We ran B2GP-PLYP-D3(BJ)//ωB97X-D3(BJ) on the gas-phase ion-pair formation e⁻ + AlMe(OH2) → Al(OH2)⁺ + CH3⁻ + e⁻ (remark: not checked against measurements) and found that its 0 K thermochemical limit for the reaction is 7.98 eV.

We ran DD-RSH-CAM on the Nᵢ defect in rutile SnO₂ (remark: a lower state may be missing; the host's gap may be too wide; this method missed its lab check) and found that its ε(3+/2+) − Ev is 1.91 eV and its Ec − ε(3+/2+) is 2.23 eV.

We ran r²SCAN on the face-centred cubic Ir(111) / N / face-centred cubic Ir(111) stack with N at 6.9 × 10¹⁴ cm⁻² (stacking from bottom to top, close-packed rows parallel, leads aligned) (remark: an idealized interface) and found that its areal Bader charge density of the N is -5.8 e/nm².

When the reaction Al(NMe2)* + F* + HNMe2(g) → Al(NMe2)2* + HF(g) at a top Al atom (originally bonded to 3 O and 3 F) on fluorinated α-Al₂O₃ (0001) surface with an F coverage of 15.3 nm⁻² (surface area of 1.37 nm² per cell) is calculated with r2SCAN+rVV10 (remark: not checked against measurements; a state may be metastable), the reaction energy for uptake of the ligand is 2.70 eV.